DFT results

We ran HSE06 on interstitial F near the interface of amorphous Al2O3 on amorphous InGaZn4O7 (5.3 Å into the amorphous Al2O3 from interface 1, bonded to 2 Al at charge +1, bonded to 1 Al at charge -1) (remark: one site in one model; shallow levels aren't counted; includes a wider rearrangement of the stack; its depth differs with its charge) and found that its thermodynamically stable charge state with EF at the valence band maximum of amorphous InGaZn4O7 is 1 e and its equilibrium charge state at EF = EC in a-InGaZn4O7 is -1 e.
We ran HSE06 on interstitial O atom in the vicinity of the a-HfO2/a-InGaZn4O7 interface (interface 2, 0.3 Å deep in a-HfO2, charge +2 bonded to 1 O, charge -2 bonded to 1 Hf + 1 In + 1 Zn) (remark: one site in one model; shallow levels aren't counted; includes a wider rearrangement of the stack; the defect moves or rebonds away from this site; its depth differs with its charge) and found that its thermodynamically stable charge state with EF at the valence band maximum of amorphous InGaZn4O7 is 2 e and its equilibrium charge state at EF = EC in a-InGaZn4O7 is -2 e.